Computed values

compound & space group & system & method & result \\
\hline
Al1 As1 In3 P3 & Aem2, orthorhombic & +0.5% strain applied along the [010] axis & DFT-PBEsol & hole effective mass m_h* harmonically averaged over directions 0.161 m_0; strain energy E_s 0.136 meV atom⁻¹; axial stress under uniaxial loading (tensile positive) 0.456 GPa \\
Ge5 Si9 & Cm, monoclinic & - & DFT-PBE & hole effective mass m_h* harmonically averaged over directions 0.165 m_0 \\